Simulation summary

bare Mo(110) versus amorphous SiO2 with 4.1 OH per nm², initial uptake of bis(cyclopentadienyl)dihydridomolybdenum after the inhibitor aniline (100 Pa; a full layer wherever it stays), precursor at 10 Pa by transition-state theory on r2SCAN+rVV10 (no better than guessing on published processes) (remark: this method missed its lab check on sticking probabilities; first steps on ideal surfaces, not a film's selectivity; one patch of a glass that a learned potential made; the limits are for a further step that takes 1 s or no time; the slab has a lower form; this approach missed its lab check on selectivity; uptake on Mo(110) is rough; uptake on SiO2 may be too high) => lower limit of log10 of the uptake-rate ratio Mo(110)/SiO2 at 150 °C -23.1, lower limit of log10 of the uptake-rate ratio Mo(110)/SiO2 at 250 °C -15.0, maximum log10 ratio of uptake rates, Mo(110) over SiO2, at 150 °C (upper bound) -15.6, maximum log10 ratio of uptake rates, Mo(110) over SiO2, at 250 °C (upper bound) -12.8